Calculated properties

With r²SCAN, we obtain for NiIr in Pnma a net moment of 0.6 μB per atom.

With r2SCAN+rVV10, we obtain for Au6PbSn in P4/nmm a net moment of 0.0 μB per atom.

Calculations on Ca10NiCr9O36(O2)2 in F222 with r2SCAN+U yield a net moment of 0.0 μB per atom.

Calculations on Co5As in P4/mmm with r²SCAN yield a net moment of 1.4 μB per atom.

Calculations on ScMo2N4 in P63/mmc with r²SCAN yield a net moment of 0.0 μB per atom.

Calculations on Ti2GeSeS4 in P21/m with HSE yield a net moment of 0.0 μB per atom.

Calculations on CaYAlGeO6 in Ibca with r²SCAN yield a net moment of 0.0 μB per atom.

Calculations on (C3AsN3F8)3(C3AsN3IF7) in P1 with rev-vdW-DF2 yield a net moment of 0.0 μB per atom.

With r²SCAN, we obtain for Sr3Cd3Si4O14 in P1 a net moment of 0.0 μB per atom.

Calculations on TaNbO4 in P21 with r²SCAN yield a net moment of 0.0 μB per atom.

Calculations on Pd20Sb7 in R-3 with r²SCAN yield a net moment of 0.0 μB per atom.

Calculations on Ta2Nb2WRe3 in Pn-3m with r²SCAN yield a net moment of 0.0 μB per atom.

Calculations on TiTa2Tl in P4/nmm with r²SCAN yield a net moment of 0.0 μB per atom.

Calculations on LaAgSb2 in P4/nmm with r²SCAN yield a net moment of 0.0 μB per atom.

With r²SCAN, we obtain for CuInMo2O8 in P-1 a net moment of 0.0 μB per atom.

Calculations on Ni9O10 in C2/m with r2SCAN+U yield a net moment of 0.0 μB per atom.

With r²SCAN, we obtain for RbSc3Ru2Sn in I4/mmm a net moment of 0.0 μB per atom.

Calculations on CaYZnSbTe2 in R-3m with r²SCAN yield a net moment of 0.0 μB per atom.

With r²SCAN, we obtain for Li8Ti18N27 in P-31m a net moment of 0.0 μB per atom.

With r²SCAN, we obtain for La2GaAl3 in P-6m2 a net moment of 0.0 μB per atom.

Calculations on cadmium indium sulfide (CdIn2S4) in Imma with r²SCAN yield a net moment of 0.0 μB per atom.

Experiment gives ZnO (P63mc) a saturation moment per atom of 0.0045 μB (298 K, defect-induced, 480 nm sputtered oxygen-tuned film; thicker films diamagnetic, SQUID magnetometry). With r²SCAN, we obtain for sodalite-type zinc oxide a net moment of 0.0 μB per atom.

Calculations on GdSc22CrTe12S24 in Pmm2 with r2SCAN+rVV10 (remark: the magnetic order is undecided) yield a net moment of 0.1 μB per atom.

Calculations on Ir2CuB2 in C2 with r²SCAN yield a net moment of 0.0 μB per atom.

Measurements on FeSi (phase not stated) find a saturation moment per atom of 0.1 μB (5 K, disordered alloy, per Fe atom, magnetisation measurements). Calculations on epsilon-iron monosilicide in P213 with GGA-PBEsol yield a net moment of 0.0 μB per atom.

With r²SCAN, we obtain for K8Ba7Nb8PoS32 in P1 a net moment of 0.0 μB per atom.

With r²SCAN, we obtain for Nb2SiSe2 in P63/mmc a net moment of 0.0 μB per atom.

With HSE, we obtain for Ga3AlO6 in P-1 a net moment of 0.0 μB per atom.

Calculations on Zr3TaN4 in Pm-3m with GGA-PBEsol yield a net moment of 0.0 μB per atom.

With r2SCAN+U, we obtain for Cu3Ga2W2O12 in Pn-3 a net moment of 0.0 μB per atom.

With r²SCAN, we obtain for KNa3Mg4H12 in Im-3 a net moment of 0.0 μB per atom.

Calculations on indium germanate (In2Ge2O7) in P21/c with r2SCAN+rVV10 yield a net moment of 0.0 μB per atom.